cubic perovskite BaNbO<sub>3</sub>, (110) surface plane, top layer BaNbO, then 2 O by r²SCAN -> vacuum work function 3.49 eV
NiAs-type CoSe, (10-10) surface plane, top layer Se, then 2 Co by r²SCAN -> vacuum work function 5.41 eV
NiGe in P63/mmc, (10-11) surface, ending in half a plane of Ni over Ge by r²SCAN -> vacuum work function 4.53 eV
CrP<sub>2</sub> in C2/m, (001) surface plane, top layer P, then Cr by r²SCAN -> vacuum work function 5.18 eV